Simulation summary

According to HSE, MgHg3S2Te2 (#6) ((001) biaxial strain, ε = -0.8%) has a theoretical band gap of 0.39 eV.